Calculated properties

Formula, System, Theory, Remark, Equilibrium length of the product's newly created W-O bond [Å]
amorphous InGaZnO4 with 6.9 OH per nm², "reaction O-H* + W(NtBu)2(NMe2)2 → O-W(NtBu)2(NMe2)* + HNMe2 (first ligand exchange), 1.16 nm² cell", r²SCAN+rVV10, one patch of a glass that a learned potential made, 1.89